hybrid DFT (HSE06) run on Pb₃Hf₂S₇ (I4/mmm) finished: volume = 25 Å³/atom